First-principles data

scalar-relativistic r2SCAN gives a two-atom system of uncharged Si and Re in free space (lowest-lying state found, unrestricted orbitals) an expectation value of S² (0.25 Å apart) of 0.75, an expectation value of S² (0.3 Å apart) of 0.75, an expectation value of S² (0.35 Å apart) of 0.76, an expectation value of S² (0.4 Å apart) of 0.76, an expectation value of S² (0.45 Å apart) of 0.75 and an expectation value of S² (0.5 Å apart) of 0.76. scalar-relativistic r2SCAN predicts that an isolated pair of neutral Al and Hf atoms (lowest electronic state found, spin-unrestricted) has an expectation value of S² (0.6 Å apart) of 3.77, an expectation value of S² (0.7 Å apart) of 0.76, an expectation value of S² (0.8 Å apart) of 0.76, an expectation value of S² (0.9 Å apart) of 3.78, an expectation value of S² (1 Å apart) of 8.76 and an expectation value of S² (1.1 Å apart) of 8.76. scalar-relativistic r2SCAN predicts that a two-atom system of uncharged Sc and Sb in free space (lowest-lying state found, unrestricted orbitals) has an expectation value of S² (0.25 Å apart) of 2.01, an expectation value of S² (0.3 Å apart) of 2.01, an expectation value of S² (0.35 Å apart) of 2.01, an expectation value of S² (0.4 Å apart) of 0.00, an expectation value of S² (0.45 Å apart) of 0.00 and an expectation value of S² (0.5 Å apart) of 2.01. scalar-relativistic r2SCAN predicts that a two-atom system of uncharged O and F in free space (lowest-lying state found, unrestricted orbitals) has an expectation value of S² (0.3 Å apart) of 3.75, an expectation value of S² (0.35 Å apart) of 3.75, an expectation value of S² (0.4 Å apart) of 3.75, an expectation value of S² (0.45 Å apart) of 3.75, an expectation value of S² (0.5 Å apart) of 3.75 and an expectation value of S² (0.6 Å apart) of 3.75. scalar-relativistic r2SCAN gives a two-atom system of uncharged C and Sc in free space (lowest-lying state found, unrestricted orbitals) an expectation value of S² (0.35 Å apart) of 0.75, an expectation value of S² (0.4 Å apart) of 0.75, an expectation value of S² (0.45 Å apart) of 0.75, an expectation value of S² (0.5 Å apart) of 0.75, an expectation value of S² (0.6 Å apart) of 0.75 and an expectation value of S² (0.7 Å apart) of 0.75. scalar-relativistic r2SCAN predicts that a two-atom system of uncharged Ni and Ag in free space (lowest-lying state found, unrestricted orbitals) has an expectation value of S² (1.3 Å apart) of 0.76, an expectation value of S² (1.4 Å apart) of 0.76, an expectation value of S² (1.5 Å apart) of 0.75, an expectation value of S² (1.6 Å apart) of 0.75, an expectation value of S² (1.8 Å apart) of 0.75 and an expectation value of S² (2 Å apart) of 0.80. scalar-relativistic r2SCAN gives a two-atom system of uncharged O and P in free space (lowest-lying state found, unrestricted orbitals) an expectation value of S² (0.1 Å apart) of 3.75, an expectation value of S² (0.125 Å apart) of 3.75, an expectation value of S² (0.15 Å apart) of 0.76, an expectation value of S² (0.2 Å apart) of 0.76, an expectation value of S² (0.25 Å apart) of 0.76 and an expectation value of S² (0.3 Å apart) of 0.76. scalar-relativistic r2SCAN gives a two-atom system of uncharged Ni and Te in free space (lowest-lying state found, unrestricted orbitals) an expectation value of S² (0.7 Å apart) of 0.00, an expectation value of S² (0.8 Å apart) of 0.00, an expectation value of S² (0.9 Å apart) of 0.00, an expectation value of S² (1 Å apart) of 0.00, an expectation value of S² (1.1 Å apart) of 0.00 and an expectation value of S² (1.2 Å apart) of 2.01. scalar-relativistic r2SCAN gives a two-atom system of uncharged Nb and Cs in free space (lowest-lying state found, unrestricted orbitals) an expectation value of S² (0.35 Å apart) of 0.00, an expectation value of S² (0.4 Å apart) of 0.00, an expectation value of S² (0.45 Å apart) of 6.01, an expectation value of S² (0.5 Å apart) of 6.01, an expectation value of S² (0.6 Å apart) of 0.00 and an expectation value of S² (0.7 Å apart) of 2.05. scalar-relativistic r2SCAN predicts that an isolated pair of neutral Tc atoms (lowest electronic state found, spin-unrestricted) has an expectation value of S² (0.3 Å apart) of 2.01, an expectation value of S² (0.35 Å apart) of 2.01, an expectation value of S² (0.4 Å apart) of 2.40, an expectation value of S² (0.45 Å apart) of 1.00, an expectation value of S² (0.5 Å apart) of 2.02 and an expectation value of S² (0.6 Å apart) of 6.00. scalar-relativistic r2SCAN gives an isolated pair of neutral Cu and Mo atoms (lowest electronic state found, spin-unrestricted) an expectation value of S² (2.2 Å apart) of 8.84. scalar-relativistic r2SCAN predicts that a two-atom system of uncharged Y and Re in free space (lowest-lying state found, unrestricted orbitals) has an expectation value of S² (0.8 Å apart) of 0.00, an expectation value of S² (0.9 Å apart) of 0.00, an expectation value of S² (1 Å apart) of 0.00, an expectation value of S² (1.1 Å apart) of 0.00, an expectation value of S² (1.2 Å apart) of 0.00 and an expectation value of S² (1.3 Å apart) of 0.00.